DFT results

NaMgAs(001) grown on cubic HfO2(111) by r²SCAN+rVV10 => work of separation 0.396 J/m², shortest distance across 2.35 Å, interface dipole -0.265 eV
P21/c SrNb2O6(011) on Fm-3m CaS(100) by r²SCAN+rVV10 with HSE06 band edges => valence offset (film less substrate) -1.84 eV, conduction offset (film less substrate) -0.724 eV
TaC(100) grown on ScTaO4(010) by r²SCAN+rVV10 (remark: this method failed a lab check: work of separation) => work of separation 1.13 J/m²
Au(110) grown on Sc2O3(110) by r²SCAN+rVV10 (remark: this method failed a lab check: work of separation) => work of separation 0.963 J/m²
Ti3Al(0001) on top of BaMg2Sb2(0001) by r²SCAN+rVV10 with HSE06 band edges (remark: this method failed a lab check: a barrier's change between two metals on one substrate) => electron barrier 0.174 eV, hole barrier 0.992 eV
ZrO2 with a Ca3Pt metal gate by r²SCAN (remark: a learned potential made the glass) => work function of the parted electrode 2.85 eV
CoSi(100) grown on Ba2PdF6(100) by r²SCAN+rVV10 => shortest distance across 1.95 Å, interface dipole -0.0228 eV
NaI(100) grown on Te(10-10) by r²SCAN+rVV10 => work of separation 0.218 J/m², shortest distance across 3.41 Å, interface dipole -0.0520 eV
1L-InOCl/1L-Sb2Te3 by r²SCAN+rVV10 with HSE06 band edges => electron barrier from the lower sheet into the upper 0.0607 eV
hexagonal BN(0001) deposited on OsP2(010) by r²SCAN+rVV10 with HSE06 band edges => valence offset (film less substrate) -0.891 eV, conduction offset (film less substrate) 3.25 eV
CaMgC2O6(10-14) deposited on PbI2(0001) [4H polytype] by r²SCAN+rVV10 with HSE06 band edges => valence offset (film less substrate) -1.18 eV, conduction offset (film less substrate) 3.82 eV
TiN(100) on top of SrCN2(01-12) by r²SCAN+rVV10 with HSE06 band edges (remark: this method failed a lab check: a barrier's change between two metals on one substrate) => electron barrier 1.25 eV, hole barrier 3.16 eV
Sb2Se3(100) deposited on MgAl2O4(110) by r²SCAN+rVV10 with HSE06 band edges => valence offset (film less substrate) 2.24 eV, conduction offset (film less substrate) -3.69 eV
Al0.1875Ga0.8125As0.875P0.125/InAlP (In fraction 0.0625) interface on Al0.1875Ga0.8125P(110) by HSE06 + SOC => electron barrier from the first layer into the second -0.240 eV, hole barrier from the first layer into the second 1.08 eV, calculated first layer's gap 1.28 eV, calculated second layer's gap 2.12 eV
Pm-3m TbZn(100) on Fm-3m YP(100) by r²SCAN+rVV10 => work of separation 1.79 J/m², shortest distance across 2.76 Å, contact potential -0.928 eV
Al(111) grown on CdO(100) by r²SCAN+rVV10 => shortest distance across 1.85 Å, interface dipole 0.742 eV